When In2Al2As3N [No. 38] is calculated with hybrid DFT (HSE06) (remark: doubtful: it includes the strain energy of another functional's geometry), the heat of formation is -0.35 eV per atom. When aluminum (Al) (-3.6% [111] uniaxial strain) is calculated with DFT-PBEsol (remark: doubtful: the k-mesh, or the interpolation on it, may be too coarse), the strain-induced change in total energy is 10.20 meV per atom and the uniaxial stress (+ tensile, − compressive) is -5.924 GPa. When Ti5TaN6 [No. 164] is calculated with HISS, the V/N is 9.4 A^3/atom. We ran DFT-PBEsol on ordered Pb2Ge1.5Si1.5 [No. 44] (with the lattice vectors of Sn4Ge3Si3) and found that its electronic density of states near the Fermi level (within about 0.2 eV) is 0.149 states/eV per atom.